With r2SCAN on HSE06 geometries, we obtain for N on O's site next to Si on Ga's site in InGaZnO4 (P2/m) (Ga and Zn ordered in rows, charge +1, spin 1/2, on the O site with 2 Ga and 2 Zn at a mean 2.03 Å, about C1 symmetry, nucleus: In with 6 O at 2.13 to 2.28 Å, 3.26 Å from the atom with the most spin) a net spin on the atom (in its Voronoi cell) of -0.002 electrons. Calculations on a surface O atom (bonded to H and Si, and to Hf of the adsorbate; level with the adsorbate-free surface's top heavy atom) beside the adsorbed product of the step O-Hf(NEt2)3* + NH3 → O-Hf(NH2)(NEt2)2* + HNEt2 (earlier: Hf(NEt2)4 binds at O-H and loses NEt2 as HNEt2) on SiO2(101) (α-cristobalite, single SiOH: 4.9 nm⁻²) (coverage 0.61 × 10¹⁴ cm⁻²) with r2SCAN+rVV10 (remark: the product may have lower forms) yield a bond length O-H of 0.97 Å, a bond length O-Si of 1.65 Å and a bond length O-Hf (to the adsorbate) of 2.51 Å.